First-principles data

Tc + Cs system (two neutral atoms in free space), lowest-lying state found, central collision (b = 0), energy in the centre-of-mass frame by scalar-relativistic ωB97M-V (remark: not checked against measurements) → classical turning point at 1000 eV 0.716 Å, classical turning point at 3000 eV 0.515 Å
SiHCH₃ adsorbate on the Si termination of hexagonal MoSi₂(101̄1) by RPBE//rev-vdW-DF2 (remark: the same calculation in rev-vdW-DF2 missed its lab check) → E_form (ref. CH₄(g), SiH₄(g), H₂(g)) -0.03 eV
clean tungsten (110) surface, AlCl3 adsorbed on a full inhibitor layer of (dimethylamino)trimethylsilane (bound by SiMe3(NMe2) → SiC5H14N* + ½ H2; 2.0 per nm²), 1.48 nm² surface unit cell by r2SCAN+rVV10 (remark: not checked against measurements) → ΔE_ads for the molecularly adsorbed state (negative = stable) -1.40 eV
Br₂ adsorbed on a bare CoSi₂(111) slab with a Si-Co-Si surface trilayer, coverage 0.91 per nm², reacted: split into 2 × Br (on Co and Si), 1 Br-Br bond opened by vdW-DF2 (remark: not checked against measurements) → reactive adsorption energy from the gas (negative if exothermic) -2.61 eV
amorphous gallium-zinc oxide (1:2 Ga:Zn), O atom (bonded to 1 Ga and 2 Zn; 3.66 Å from the defect) at interstitial H (charge -1; as a hydroxyl; nearest metals Zn at 2.3 Å, Zn at 2.4 Å, Ga at 2.6 Å, Ga at 2.6 Å and Ga at 2.9 Å) by HSE06 on r2SCAN geometries (remark: such values missed their lab check; a learned potential made the glass; metals trap two of the electrons, and in HSE06 such forms are almost never as stable as charge +1) → ¹⁷O quadrupolar coupling constant C_Q 5.03 MHz
Ni₃La₂ (space group Cmce, No. 64), relaxed using the r2SCAN functional, a the shortest axis and b the longest by LAK → G/A (ballistic) across (001) 0.474 ×10¹⁵ S/m², G/A (ballistic) across (100) 0.466 ×10¹⁵ S/m², G/A (ballistic) across (010) 0.422 ×10¹⁵ S/m², G/A (ballistic) across (110) 0.465 ×10¹⁵ S/m², G/A (ballistic) across (101) 0.461 ×10¹⁵ S/m², G/A (ballistic) across (011) 0.452 ×10¹⁵ S/m²
(2×1)-reconstructed Si(100) carrying one Br on every dimer atom, etch step (*Si)2SiBr2 + HBr(g) → (*Si)SiBr3 + *SiH (HBr breaking the Si-Si back bond; once the site has reacted with 1 HBr), surface unit cell of 1.18 nm² by r2SCAN+rVV10 (remark: includes the strain of a crowded layer) → Si-Br separation at the saddle point (bond formed in the reaction) 3.34 Å, Si-H separation at the saddle point (bond formed in the reaction) 1.72 Å, bromine-hydrogen distance in the transition-state geometry, for the bond that breaks 1.97 Å, Si-Si interatomic distance at the saddle point, a bond the reaction breaks 2.86 Å, lower bound on the imaginary-mode wavenumber of the transition state 472 cm⁻¹
P21/c monoclinic HfO₂ with 12.5% Y and 6.25% Si cation-site substitution and 3.12% compensating O-site vacancies, unstressed, disorder represented by a single Hf₂₆Y₄Si₂O₆₂ quasirandom cell by r2SCAN+rVV10 (remark: not checked against measurements) → bulk modulus K (VRH) 162 GPa, arithmetic mean of the Voigt and Reuss shear moduli 87 GPa
ZnF₂(110), reaction Zn* + 2 F* + 2 HI(g) → Zn vacancy + ZnI2(g) + 2 HF(g) at a top Zn atom (originally bonded to 5 F), surface unit cell of 1.65 nm² by r2SCAN+rVV10 (remark: this method missed its lab check on which materials etch) → ΔE_rxn per atom removed (overall reaction) 2.19 eV
MoCl₅ on Mo(110) with 7.1 preadsorbed CH₃ per nm², 1.12 nm² surface supercell by rev-vdW-DF2 (remark: this method missed its lab check on clean surfaces; the layer rearranges into a higher form than its reference, and a lower one may exist; an adsorbed state may be short-lived; it may split as it lands) → change in adsorption energy relative to the clean surface (positive = weaker binding) 4.23 eV
zircon-type ZrSiO₄, Zr-site vacancy, charge -2, atom: O with 1 O at 1.49 Å and 1 Si at 1.70 Å, 1.9 Å from the defect by r2SCAN ΔSCF (remark: such values missed their lab check) → initial-state O 1s binding-energy shift with respect to the pristine crystal 1.60 eV
gas-phase dissociation MoCl3(OiPr)⁺ → MoCl2(OiPr) + Cl⁺ by ωB97M-V//ωB97X-D3(BJ) (remark: not checked against measurements) → ΔE_diss(0 K) 8.34 eV
amorphous indium-zinc oxide (5:1 In:Zn), O atom (neighbours In at 2.05 Å (which has 4 O), In at 2.07 Å (5 O), In at 2.11 Å (5 O); 2.75 Å from the defect) at an O vacancy (charge 0; the missing O was bonded to 3 In; nearest metals In at 1.9 Å, In at 2.5 Å, In at 2.5 Å, In at 3.1 Å and In at 3.3 Å) by LAK ΔSCF on r2SCAN geometries (remark: not checked against measurements; a learned potential made the glass; it may ionize in a larger cell) → core-electron binding energy shift ΔCEBE of O 1s from the O mean in the defect-free film -0.38 eV
a single Cu adatom at a close-packed step, with Si in every second site of its edge, of Cu(100) by r2SCAN+rVV10 (remark: this method missed its lab check on metal adatoms; the added element's arrangement is assumed) → step-foot adsorption energy, E_ads = E(slab+atom) − E(slab) − E(atom) -3.806 eV
Hf₀.₅Zr₀.₅O₂:In,Ta (3.12 and 3.12 cat%, respectively) in the monoclinic P21/c phase, unstressed, disorder represented by a single Hf₁₅Zr₁₅InTaO₆₄ quasirandom cell by r2SCAN+rVV10 (remark: not checked against measurements) → bulk modulus K (VRH) 178 GPa, arithmetic mean of the Voigt and Reuss shear moduli 97 GPa
GaN in the flat-layer P6_3/mmc-type hexagonal structure (planarity imposed), 16.7% of cation sites occupied by Gd, ε_xx = ε_yy = -3% referred to the wurtzite phase's (0001) plane, one SQS realization, Ga₄₀Gd₈N₄₈ by DFT-PBEsol (remark: not checked against measurements) → lattice parameter a 3.194 Å, cell parameter c 5.968 Å